DFT results

With OFR2, we obtain for the (101) surface of TaNbC2 (space group I41/amd) (11.9 Å film) a vacuum work function of 3.65 eV.
With DFT (r2SCAN), we obtain for rhombohedral AgAl3Ti (space group R3m) a mean density of states in a window of roughly ±0.4 eV centred on EF of 0.530 states/eV per atom.
Calculations on the (110) surface plane of tetragonal Cu2Pd3W (space group P4/mmm) (7.8 Å thick film) with DFT (PBEsol) yield a vacuum work function of 4.84 eV.
Calculations on the (100) surface of Pd2In3 (space group P4/mbm) (10.9 Å film) with DFT (r2SCAN) yield a calculated VBM–CBM gap of 0.00 eV.
Calculations on a neutral vacancy on the gallium sublattice in tetragonal CuGa2Sc2 (space group P4/mbm) (simulation box of 30 atoms) with HISS yield a mean density of states in a window of roughly ±0.4 eV centred on EF of 0.429 states/eV per atom.
With DFT (PBEsol), we obtain for a slab cut parallel to the (100) plane of AsPdY (thickness ≈ 14 Å, indices referred to the ordered cell) a vacuum work function of 2.56 eV.
Calculations on tetragonal BaBiY (space group I4/mmm) with DFT (LDA) yield a mean density of states in a window of roughly ±0.2 eV centred on EF of 1.401 states/eV per atom.
Calculations on BaBi2S6 (space group C2/m) with hybrid DFT (HSE06) yield a V/N of 29.9 Å^3/atom.
With PBEsol+DMFT, we obtain for the (10-10) surface of Sc3Ru2PdIn3 (space group P-62m) (6.6 Å film) a maximum dynamically screened moment of a d shell in the paramagnetic state of 0.106 Bohr magnetons, a max. instantaneous d moment of 1.472 Bohr magnetons and a m*/m_band of 1.051.
With mBEEF, we obtain for the (110) surface plane of tetragonal Ir2Ni (space group I4/mmm) (9.5 Å thick film) a mean density of states in a window of roughly ±0.2 eV centred on EF of 1.096 states/eV per atom.
Calculations on LuLaO2 (space group R-3m) with SevenNet-l3i5 (machine-learned potential) yield a shear modulus (VRH average) of 46.89 GPa, a Young's modulus (Voigt–Reuss–Hill average) of 123.3 GPa, a stiffness matrix element C11 of 233.6 GPa, a stiffness matrix element C12 of 110.7 GPa, a stiffness matrix element C13 of 47.28 GPa and a stiffness matrix element C33 of 159.5 GPa.
With HSE06+D3(BJ), we obtain for a lutetium-on-hafnium substitution in monoclinic HfSe2TaTe2 (space group P2/m) (1-in-4 replacement) (remark: doubtful: it includes the strain energy of another functional's geometry) a substitution energy of -0.70 eV.
With r2SCAN+D4, we obtain for the (100) surface plane of tetragonal Al2Cu5Si (space group I4/mmm) (5.6 Å thick film) a vacuum work function of 4.58 eV.
Calculations on a nitrogen-on-phosphorus substitution (next to 4 Ga) in orthorhombic Ga3InP4 (space group Amm2) (1-in-16 replacement) with PBEsol0 yield a calculated maximum bandgap in the neighbourhood of the Fermi energy of 1.530 eV and a calculated energy gap between occupied and unoccupied states of 1.530 eV.
With DFT (r2SCAN), we obtain for rhombohedral AlGa6N3P4 (space group R3m) a unit-cell parameter a of 3.580 Å and a cell parameter along the c axis of 61.53 Å.
Calculations on a thallium-on-aluminum substitution in orthorhombic AlAu (space group Pnma) (x_Tl = 25%) with DFT (PBEsol) yield a mean density of states in a window of roughly ±0.4 eV centred on EF of 0.259 states/eV per atom.
With MACE-MPA-0 (machine-learned potential), we obtain for monoclinic AgAu4Cu3Sn4 (space group C2/m) a shear modulus (VRH average) of 19.48 GPa, a Young's modulus (Voigt–Reuss–Hill average) of 53.80 GPa, a Poisson's ratio (Hill) of 0.381, a longitudinal sound velocity vl (polycrystalline) of 3.023 km s⁻¹, a vt (polycrystal) of 1.326 km s⁻¹ and a ΘD (elastic) of 165.6 K.
Calculations on monoclinic HfN2SeTi (space group C2/m) with PET-OMat-S (machine-learned potential) yield a bulk elastic modulus of 138 GPa.
With DFT (r2SCAN), we obtain for a sheet of InSiTe3 an electron affinity χ of 4.39 eV.
With DFT (PBEsol), we obtain for tetragonal MgMnSi (space group P4/nmm) a mean density of states in a window of roughly ±0.4 eV centred on EF of 0.545 states/eV per atom, a spin polarization near the Fermi level of -10.40 % and a largest atomic spin magnetic moment of 1.785 Bohr magnetons.
Calculations on the (010) surface plane of monoclinic Ca3Si4Zn2 (space group C2/m) (6.1 Å thick film) with HSE12s (remark: doubtful: it includes the strain energy of another functional's geometry) yield a γ_surf of 1.04 J m-2.
Calculations on orthorhombic C2TiV2 (space group Immm) with DFT (LDA) (remark: doubtful: it includes the strain energy of another functional's geometry) yield a ΔEf of -0.69 eV per atom.
Calculations on the (11-20) surface plane of trigonal CdPb2SeTe2 (space group P3m1) (6.6 Å thick film) with DFT (PBEsol) yield an electron affinity χ of 4.11 eV.
Calculations on the (010) surface plane of orthorhombic Cd4Se2Te3Zn (space group Imm2) (4.4 Å thick film) with DFT (PBEsol) yield an ionization energy of 5.37 eV.